Crystal & Space group & Case & Functional & Remark & Result \\
\hline
wurtzite gallium(III) nitride & - & F interstitial defect, charge 0, spin 1/2, about Cs symmetry, nucleus: N with 3 Ga at 1.88 to 1.95 Å and 1 F at 2.14 Å, with the most spin & PBEsol on HSE06 geometries & this charge is never the stable one & ¹⁴N isotropic hyperfine coupling constant 24.1 MHz; ¹⁴N anisotropic hyperfine constant b (A∥ = a + 2b) 34.1 MHz; e²Qq/h (¹⁴N) 3.26 MHz; Voronoi spin population of the atom 0.704 electrons \\
SiH2I2 adsorbed on an isolated graphene sheet & - & 0.77 intact molecules per nm² & r2SCAN+rVV10 & - & total Bader charge summed over the adsorbate atoms, net of nuclear charge 0.02 e; ΔΦ 0.03 eV \\
loss of one N atom from adsorbed NH2N to the Cu(111) surface, leaving NH2* and N* & - & - & rev-vdW-DF2 & not checked against measurements & surface reaction energy ΔE, each adsorbate in its own cell 0.03 eV \\
one F atom replacing one O atom in amorphous Ga-Zn oxide (Ga:Zn atomic ratio 5:1) & - & at the oxygen site whose three bonds to gallium measured 1.87, 1.93 and 1.95 Å before defect formation & DD-PBE0 & a learned potential made the glass; not checked against measurements; one site in one model; includes a lasting rearrangement of the glass & E_CBM - E(+1/-1) 0.46 eV \\
HfO2(-111) (monoclinic, fluorinated, F coverage 18.3 nm⁻²) & - & surface O atom (bonded to 3 Hf; 1.8 Å below the surface's top heavy atom; one of 3 alike) & r2SCAN on r2SCAN+rVV10 geometries & the surface is metastable, as it has a lower form & atoms-in-molecules (AIM) charge on O in the ground state -1.25 e; final-state partial charge on O from Bader analysis, including the charge of the core hole -0.75 e \\
prereaction complex for the ligand exchange IrCl(CO)3(g) + BH3(g) → IrH(CO)3(g) + BH2Cl(g) & - & in the singlet electronic state & ωB97X-D3(BJ) & - & S − ΣS(free reactants) at 298 K, 1 bar -131.8 J/(mol K); length of the additional Ir-B bond between the two reactants 2.44 Å; MBO(Ir–B) for the additional bond between reactants 1 and 2 0.40; Hirshfeld charge of the first reactant fragment 0.30 e \\
Pca2₁ Hf0.5Zr0.5O2 with 3.12% Ca on cation sites, compensated by vacancies on 1.56% of O sites & - & (001) epitaxial film, +1% biaxial strain, alloy modeled by one Zr16Hf15CaO63 SQS & LDA & not checked against measurements & mean static dielectric constant at fixed strain 23.7; static dielectric constant perpendicular to the film plane at constant strain 24.6; mean electronic dielectric constant 5.26; clamped static relative permittivity along a (long axis) 20.8; ε_22^S (static) 25.8; clamped static relative permittivity along the polar axis c 24.6 \\
loss of one H atom from adsorbed BH3 to the Mo(110) surface, leaving BH2* and H*, at a fluorine precoverage of 7.1 atoms per nm² & - & in-plane cell area 1.12 nm² & RPBE//rev-vdW-DF2 & not checked against measurements; the layer rearranges into a higher form than its reference, and a lower one may exist & surface reaction energy ΔE, each adsorbate in its own cell 0.04 eV \\
layered hexagonal (held flat) GaN with Be on 18.8% of the cation sites and compensating vacancies on 6.25% of the N sites & - & stress-free, one quasi-random Ga39Be9N45 cell & PBEsol & not checked against measurements & energy above the wurtzite phase 386.6 meV per formula unit \\
a-InGaZnO4 (cooling rate 270 K/ps) & - & Ga atom (bonded to 4 O at 1.84 to 1.93 Å), pristine structure from quench run 3 & LAK on r2SCAN geometries & such values missed their lab check; a learned potential made the glass & C_Q(⁷¹Ga) 23.7 MHz \\
gaseous NiHCl & - & - & PBE0-D3(BJ) & - & Ni-H bond length (central atom to ligand) 1.510 Å; Ni-Cl bond length (central atom to ligand) 2.105 Å; IAO net atomic charge on the central nickel atom 1.04 e; Q_Bader of the central Ni 0.91 e \\
gaseous RuO2⁻ & - & doublet, anion of: ruthenium dioxide & ωB97X-D3(BJ) & - & ZPE 0.128 eV \\
nitrogen substituting for oxygen in amorphous indium gallium zinc oxide (In:Ga:Zn = 2:1:3) & - & oxygen site, original nearest neighbors: Ga 1.78 Å, Zn 1.88 Å, Zn 1.97 Å & HSE06 (relaxed in HSE06) & a learned potential made the glass; not checked against measurements, and a related check on crystals missed; one site in one model & ΔE for filling V_O with ½N2 (q = 0 → -1, E_F = E_CBM, negative if favorable) 0.99 eV; ΔE for filling V_O with ½N2 (q = +2 → -1, E_F = E_CBM, negative if favorable) 0.64 eV \\
Hf0.5Zr0.5O2:Gd,Ge (antipolar Pbca, Gd = 6.25% of cations, Ge = 3.12% of cations, compensating V_O = 1.56% of O sites) & - & stress-free, Zr15Hf14Gd2GeO63 SQS supercell, one configuration & r2SCAN+rVV10 & - & mean q_B(Gd) 2.21 e; mean q_B(Hf) 2.72 e; mean q_B(Zr) 2.69 e; mean q_B(Ge) 2.53 e; mean q_B(O) -1.35 e \\
the reaction CH2N* → CH2* + N* on Ni/Si-terminated NiSi(111) & - & - & optB88-vdW//rev-vdW-DF2 & not checked against measurements & surface reaction energy ΔE, each adsorbate in its own cell -0.13 eV \\
Zn-V co-doped wurtzite AlN with 8.33% Zn and 4.17% V on the cation sites & - & stress-free, Al42Zn4V2N48 SQS supercell, one configuration & HSE06 & - & open-circuit longitudinal sound velocity along the c axis 10.30 km/s \\
SiHF2 on Co/Si-terminated CoSi(100) & - & - & rev-vdW-DF2 & this method missed its lab check & E_form (ref. HF(g), SiH4(g), H2(g)) -3.66 eV \\
non-crystalline In-Ga oxide of metal composition In:Ga = 3:1 & - & O atom (bonded to 3 In and 1 Ga at 1.99 to 2.21 Å), pristine structure from quench run 1 & r2SCAN & such values missed their lab check; a learned potential made the glass & ¹⁷O quadrupolar coupling constant C_Q -2.03 MHz; electric field gradient asymmetry parameter 0.86 \\
stepped Si(001)-(2×1) with rebonded SB steps, H-terminated except at the reaction site & - & reaction SiHCl(g) → SiHCl* (addition to dangling bonds; the Si atom bridges the two sites) at the two atoms of the upper terrace's last dimer (bare Si and bare Si), A = 4.73 nm² per surface cell & r2SCAN+rVV10 & - & d(Si–Si) in the product, shorter of two new bonds 2.32 Å; newly formed Si–Si bond length in the product (longer of two) 2.32 Å \\
gaseous RuO2 & - & name: ruthenium dioxide & ωB97M-V//ωB97X-D3(BJ) & - & ground-state 2S + 1 value 1 \\
the gas-phase dissociative ionization e⁻ + MeOH → OCH3 + H⁺ + 2 e⁻ & - & parent molecule: methanol & B2GP-PLYP-D3(BJ)//ωB97X-D3(BJ) & this method's mean absolute error is over its lab check's limit & 0 K thermochemical limit for the reaction 17.90 eV \\
diffusion of the N vacancy along the (10-12) twin boundary in WC-type TaN & - & - & PBEsol & not checked against measurements & migration barrier along [1-210] 2.49 eV; migration barrier along [10-1-1] 3.72 eV; excess migration barrier over bulk for the easiest direction -1.40 eV; migration barrier in the easiest direction minus the bulk's, plus the segregation energy -3.19 eV \\
amorphous In-Ga-Zn-O (In:Ga:Zn = 3:1:2) & - & In atom (with a share of the trapped electrons; neighbours O at 2.17, 2.19 and 2.24 Å; nearest metal Zn at 3.09 Å; 2.58 Å from the defect) at interstitial H (charge -1; as a hydroxyl; nearest metals Ga at 2.4 Å, In at 2.6 Å, In at 2.7 Å, Zn at 3.3 Å and In at 3.6 Å) & r2SCAN & such values missed their lab check, which had only other elements; a learned potential made the glass; it may ionize in a larger cell; metals trap two of the electrons, and in HSE06 such forms are almost never as stable as charge +1 & indium-115 quadrupolar coupling C_Q -223 MHz; electric field gradient asymmetry parameter 0.61 \\
wurtzite Al0.67Sc0.33N with 8.33% Ga on the cation sublattice & - & (0001) epitaxial film, -1% biaxial strain, alloy modeled by one Al28Sc16Ga4N48 SQS & r2SCAN+rVV10 & - & average Born effective charge of Al perpendicular to the c axis 2.64 e; mean Z*_zz of Al (z ∥ c) 2.74 e; average Born effective charge of Sc perpendicular to the c axis 3.02 e; mean Z*_zz of Sc (z ∥ c) 3.21 e; average Born effective charge of Ga perpendicular to the c axis 2.64 e; mean Z*_zz of Ga (z ∥ c) 2.83 e \\
additional sodium atom in the amorphous Al2O3 matrix & - & q = +1, mean over supercells & r2SCAN+rVV10 on r2SCAN geometries & not checked against measurements; a learned potential made the glass; a lower path may be missing & migration barrier over 10 Å from the lowest-energy site 2.83 eV \\
CH3-terminated a-SiO2 (a proxy for SiOCH, with Si-CH3 and OH coverages of 2.8 and 1.4 nm⁻², respectively) holding the species formed in O-H* + WF6 → O-WF5* + HF & - & H2 adsorbed, A = 1.45 nm² per cell & ωB97M-V//r2SCAN+rVV10 & not checked against measurements; one patch of a glass that a learned potential made; the slab may have a lower form & molecular ΔE_ads (negative for binding) -0.10 eV \\
O2 as a molecular interstitial in an amorphous oxide with cation composition In:Zn = 1:1 & - & at a site beside a void where it rests at charge 0 as a triplet O2 molecule, with O bonded to In at 2.60 Å, and O bonded to Zn at 2.29 Å, Zn at 2.40 Å & HISS & a learned potential made the glass; not checked against measurements, and a related check on crystals missed; one site in one model; includes a lasting rearrangement of the glass & effective U of the defect 1.01 eV \\
substitutional Si_Hf defect at the (100) 180° domain wall of Pca2_1 Hf0.5Zr0.5O2 & - & with the tetragonal pattern reversed and the polar layers in register, cations ordered in planes that alternate along c, charge 0, defect at (0, 0, 0) of the non-polar parent's cell, one defect per 51 Å² of wall, wall moving with oxygen crossing the cation plane & r2SCAN on r2SCAN+rVV10 geometries & not checked against measurements & domain-wall propagation barrier in the absence of the defect, at equal wall area 0.105 eV \\
zinc-blende BP & F-43m & Al on B's site, neutral, 1e20 defects/cm³ & HSE06 (partly with r2SCAN force constants) + T-matrix and Boltzmann transport & the same calculation in r2SCAN missed its lab check & lattice thermal conductivity reduction at 300 K 55 %; Δ(1/κ) at 300 K 2.3 m K/kW \\
gas-phase reaction InF2 → InF + F & - & - & a collision-limit estimate on r2SCAN-D4//PBE0-D3(BJ) & not checked against measurements & log10 of an upper bound on the high-pressure rate constant in s⁻¹ at 200 °C -14.5; log10 of an upper bound on the high-pressure rate constant in s⁻¹ at 300 °C -9.3; log10 of an upper bound on the high-pressure rate constant in s⁻¹ at 400 °C -5.6 \\
Cs adatom on free-standing 1L 1H-WSe2 with one V_W point defect & - & - & rev-vdW-DF2 on r2SCAN+rVV10 geometries & the same calculation in r2SCAN+rVV10 missed its lab check & binding energy at the most stable site, relative to the free atom (positive = bound) 2.74 eV; transition-state energy for penetration relative to the free atom 2.08 eV; most favorable site energy, adatom on the perfect sheet as reference -1.62 eV; energy of the penetration transition state referenced to the adatom on the pristine sheet 3.20 eV \\
gas-phase reaction ReCp(C2H4)(CO)2 → ReCp(C2H4)(CO) + CO & - & - & a collision-limit estimate on CCSD(T)//PBE0-D3(BJ) & not checked against measurements & log10 of an upper bound on the high-pressure rate constant in s⁻¹ at 200 °C -7.6; log10 of an upper bound on the high-pressure rate constant in s⁻¹ at 300 °C -3.1; log10 of an upper bound on the high-pressure rate constant in s⁻¹ at 400 °C 0.1 \\